{"formula": "NbN", "sg": "P-6m2", "case": "Ag migration by the vacancy mechanism, on Nb's site, paired with a vacancy of Nb, rich limits set by the pure elements or spontaneous vacancies, ignoring other compounds", "xc": "r2SCAN meta-GGA", "remark": "this method missed its lab check; diffusion in real samples may be far faster", "Q with thermal equilibrium vacancies (Nb-rich limit) [eV]": 5.86, "Q with thermal equilibrium vacancies (N-rich limit) [eV]": 3.20}
{"formula": "TaSi₂ (tantalum disilicide)", "sg": "No. 180", "case": "vacancy-mediated migration of rhodium, Ta-substitutional, in a pair with V_Ta, rich limits at Δμi = 0 or zero vacancy formation energy, whichever is reached first, without other compounds", "xc": "PBEsol on r2SCAN geometries", "remark": "the same calculation in r2SCAN missed its lab check; an upper bound; a lower path may be missing; diffusion in real samples may be far faster", "Q with thermal equilibrium vacancies (Ta-rich limit) [eV]": 8.56, "Q with thermal equilibrium vacancies (Si-rich limit) [eV]": 6.81}
{"formula": "Ti₂AlN", "sg": "No. 194", "case": "vacancy-mediated migration of gold, occupying the Al lattice site, associated with a missing Al atom", "xc": "optB86b-vdW on r2SCAN geometries", "remark": "the same calculation in r2SCAN missed its lab check; diffusion in real samples may be far faster", "Q with thermal equilibrium vacancies (relative to bulk Al) [eV]": 3.86}
{"formula": "Nb2N", "sg": "P-31m", "case": "V migration by the vacancy mechanism, on Nb's site, paired with a vacancy of Nb, rich limits set by the pure elements or spontaneous vacancies, ignoring other compounds", "xc": "PBEsol on r2SCAN geometries", "remark": "the same calculation in r2SCAN missed its lab check; diffusion in real samples may be far faster", "Q with thermal equilibrium vacancies (Nb-rich limit) [eV]": 6.09, "Q with thermal equilibrium vacancies (N-rich limit) [eV]": 4.48}
{"formula": "Re", "sg": "P63/mmc", "case": "Cr migration by the vacancy mechanism, on Re's site, paired with a vacancy of Re", "xc": "r2SCAN meta-GGA", "remark": "this method missed its lab check on differences between solutes", "diffusion activation energy at the equilibrium vacancy concentration [eV]": 4.72, "activation energy of diffusion at a fixed vacancy concentration [eV]": 1.47}
{"formula": "AuAl₂ (purple gold)", "sg": "No. 225", "case": "vacancy-mediated migration of chromium, Al-substitutional, in a pair with V_Al, rich limits at Δμi = 0 or zero vacancy formation energy, whichever is reached first, without other compounds", "xc": "r2SCAN meta-GGA", "remark": "this method missed its lab check; diffusion in real samples may be far faster", "Q with thermal equilibrium vacancies (Au-rich limit) [eV]": 2.25, "Q with thermal equilibrium vacancies (Al-rich limit) [eV]": 2.97}
{"formula": "RhAl (rhodium aluminide)", "sg": "No. 221", "case": "vacancy-mediated migration of niobium, Rh-substitutional, in a pair with V_Rh, rich limits at Δμi = 0 or zero vacancy formation energy, whichever is reached first, without other compounds", "xc": "r2SCAN meta-GGA", "remark": "this method missed its lab check; an upper bound; diffusion in real samples may be far faster", "Q with thermal equilibrium vacancies (Rh-rich limit) [eV]": 5.32, "Q with thermal equilibrium vacancies (Al-rich limit) [eV]": 3.54}
{"formula": "VN", "sg": "P-6m2", "case": "Ir migration by the vacancy mechanism, on N's site, paired with a vacancy of N, rich limits set by the pure elements or spontaneous vacancies, ignoring other compounds", "xc": "r2SCAN meta-GGA", "remark": "this method missed its lab check; may not be converged with the cell's size; an upper bound; diffusion in real samples may be far faster", "Q with thermal equilibrium vacancies (V-rich limit) [eV]": 3.47, "Q with thermal equilibrium vacancies (N-rich limit) [eV]": 6.18}
{"formula": "ZrSi₂ (zirconium disilicide)", "sg": "No. 63", "case": "vacancy-mediated migration of scandium, substitutional on the Zr site, bound to V_Zr, lattice parameters c < a < b, chemical-potential bounds set by elemental phases or spontaneous vacancies, no competing compounds", "xc": "r2SCAN meta-GGA", "remark": "this method missed its lab check; diffusion in real samples may be far faster", "Q with thermal equilibrium vacancies (Zr-rich limit) [eV]": 8.26, "Q with thermal equilibrium vacancies (Si-rich limit) [eV]": 6.68}
{"formula": "TiAlN₂", "sg": "No. 141", "case": "vacancy-mediated migration of iridium, ordered alloy, substitutional on the N site, paired with a N vacancy", "xc": "RPBE on r2SCAN geometries", "remark": "the same calculation in r2SCAN missed its lab check; diffusion in real samples may be far faster", "activation energy for diffusion including the vacancy formation energy relative to N₂ [eV]": 5.24}
{"formula": "Ru₂Al₃", "sg": "No. 139", "case": "vacancy-mediated migration of potassium, Ru-substitutional, in a pair with V_Ru, rich limits at Δμi = 0 or zero vacancy formation energy, whichever is reached first, without other compounds", "xc": "PBEsol on r2SCAN geometries", "remark": "the same calculation in r2SCAN missed its lab check; may not be converged with the cell's size; diffusion in real samples may be far faster", "Q with thermal equilibrium vacancies (Ru-rich limit) [eV]": 4.70, "Q with thermal equilibrium vacancies (Al-rich limit) [eV]": 3.02}
{"formula": "Ta₂N (ditantalum nitride)", "sg": "No. 162", "case": "vacancy-mediated migration of vanadium, Ta-substitutional, in a pair with V_Ta, rich limits at Δμi = 0 or zero vacancy formation energy, whichever is reached first, without other compounds", "xc": "optB86b-vdW on r2SCAN geometries", "remark": "the same calculation in r2SCAN missed its lab check; diffusion in real samples may be far faster", "Q with thermal equilibrium vacancies (Ta-rich limit) [eV]": 5.94, "Q with thermal equilibrium vacancies (N-rich limit) [eV]": 4.40}
{"formula": "TiSi₂ (titanium disilicide)", "sg": "No. 63", "case": "silicon vacancy diffusion, self-diffusion, lattice parameters a < c < b, rich limits from the pure elements or spontaneous vacancy formation, competing phases neglected", "xc": "PBEsol on r2SCAN geometries", "remark": "the same calculation in r2SCAN missed its lab check; diffusion in real samples may be far faster", "Q with thermal equilibrium vacancies (Ti-rich limit) [eV]": 0.85, "Q with thermal equilibrium vacancies (Si-rich limit) [eV]": 1.85}
{"formula": "Os (osmium)", "sg": "No. 194", "case": "vacancy-mediated migration of nickel, occupying the Os lattice site, associated with a missing Os atom", "xc": "PBEsol on r2SCAN geometries", "remark": "the same calculation in r2SCAN missed its lab check on differences between solutes", "diffusion activation energy at the equilibrium vacancy concentration [eV]": 6.12, "activation energy of diffusion at a fixed vacancy concentration [eV]": 2.64}
{"formula": "ZrC (zirconium monocarbide)", "sg": "No. 225", "case": "vacancy-mediated migration of antimony, C-substitutional, in a pair with V_C, rich limits at Δμi = 0 or zero vacancy formation energy, whichever is reached first, without other compounds", "xc": "RPBE on r2SCAN geometries", "remark": "the same calculation in r2SCAN missed its lab check; diffusion in real samples may be far faster", "Q with thermal equilibrium vacancies (Zr-rich limit) [eV]": 2.93, "Q with thermal equilibrium vacancies (C-rich limit) [eV]": 3.81}
{"formula": "W₂C (tungsten semicarbide)", "sg": "No. 162", "case": "vacancy-mediated migration of beryllium, W-substitutional, in a pair with V_W, rich limits at Δμi = 0 or zero vacancy formation energy, whichever is reached first, without other compounds", "xc": "r2SCAN meta-GGA", "remark": "this method missed its lab check; diffusion in real samples may be far faster", "Q with thermal equilibrium vacancies (W-rich limit) [eV]": 3.82, "Q with thermal equilibrium vacancies (C-rich limit) [eV]": 3.77}
{"formula": "Ti (titanium)", "sg": "No. 194", "case": "vacancy-mediated migration of iron, occupying the Ti lattice site, associated with a missing Ti atom", "xc": "r2SCAN meta-GGA", "remark": "this method missed its lab check on differences between solutes; a lower path may be missing", "diffusion activation energy at the equilibrium vacancy concentration [eV]": 3.05, "activation energy of diffusion at a fixed vacancy concentration [eV]": 0.71}
{"formula": "Mo₂C (dimolybdenum carbide)", "sg": "No. 60", "case": "vacancy-mediated migration of hafnium, on the Mo site, paired with a V_Mo, axes a < c < b, rich limits from the pure elements or spontaneous vacancy formation, competing phases ignored", "xc": "r2SCAN meta-GGA", "remark": "this method missed its lab check; diffusion in real samples may be far faster", "Q with thermal equilibrium vacancies (Mo-rich limit) [eV]": 5.08, "Q with thermal equilibrium vacancies (C-rich limit) [eV]": 4.82}
{"formula": "WSi₂ (tungsten disilicide)", "sg": "No. 139", "case": "vacancy-mediated migration of scandium, W-substitutional, in a pair with V_W, rich limits at Δμi = 0 or zero vacancy formation energy, whichever is reached first, without other compounds", "xc": "RPBE on r2SCAN geometries", "remark": "the same calculation in r2SCAN missed its lab check; may not be converged with the cell's size; an upper bound; diffusion in real samples may be far faster", "Q with thermal equilibrium vacancies (W-rich limit) [eV]": 9.10, "Q with thermal equilibrium vacancies (Si-rich limit) [eV]": 8.19}
{"formula": "ScAl", "sg": "No. 221", "case": "vacancy-mediated migration of potassium, Sc-substitutional, in a pair with V_Sc, rich limits at Δμi = 0 or zero vacancy formation energy, whichever is reached first, without other compounds", "xc": "optB86b-vdW on r2SCAN geometries", "remark": "the same calculation in r2SCAN missed its lab check; the whole cell distorts, so it may depend on the cell's size; may not be converged with the cell's size; an upper bound; diffusion in real samples may be far faster", "Q with thermal equilibrium vacancies (Sc-rich limit) [eV]": 2.80, "Q with thermal equilibrium vacancies (Al-rich limit) [eV]": 1.85}
{"formula": "Rh", "sg": "Fm-3m", "case": "Bi migration by the vacancy mechanism, on Rh's site, paired with a vacancy of Rh", "xc": "r2SCAN meta-GGA", "remark": "this method missed its lab check on differences between solutes", "diffusion activation energy at the equilibrium vacancy concentration [eV]": 3.20, "activation energy of diffusion at a fixed vacancy concentration [eV]": 1.36}
{"formula": "IrSi (iridium monosilicide)", "sg": "No. 62", "case": "vacancy-mediated migration of nickel, substitutional on the Ir site, paired with an Ir vacancy, b < a < c setting, chemical potentials limited by the elemental phases or spontaneous vacancy formation, competing compounds neglected", "xc": "optB86b-vdW on r2SCAN geometries", "remark": "the same calculation in r2SCAN missed its lab check; an upper bound; diffusion in real samples may be far faster", "Q with thermal equilibrium vacancies (Ir-rich limit) [eV]": 4.36, "Q with thermal equilibrium vacancies (Si-rich limit) [eV]": 3.06}
{"formula": "MoN (molybdenum mononitride)", "sg": "No. 62", "case": "vacancy-mediated migration of hafnium, Mo-site substitution plus Mo vacancy, b < c < a cell convention, element-rich limits at the elemental phases or spontaneous vacancy onset, ignoring other compounds", "xc": "PBEsol on r2SCAN geometries", "remark": "the same calculation in r2SCAN missed its lab check; the perfect host can distort, which makes this less sure; a structure wasn't relaxed in its final electronic state; diffusion in real samples may be far faster", "Q with thermal equilibrium vacancies (Mo-rich limit) [eV]": 3.99, "Q with thermal equilibrium vacancies (N-rich limit) [eV]": 2.92}
{"formula": "Mo3Si", "sg": "Pm-3n", "case": "Mn migration by the vacancy mechanism, on Mo's site, paired with a vacancy of Mo, rich limits set by the pure elements or spontaneous vacancies, ignoring other compounds", "xc": "optB86b-vdW on r2SCAN geometries", "remark": "the same calculation in r2SCAN missed its lab check; an upper bound; diffusion in real samples may be far faster", "Q with thermal equilibrium vacancies (Mo-rich limit) [eV]": 4.37, "Q with thermal equilibrium vacancies (Si-rich limit) [eV]": 3.96}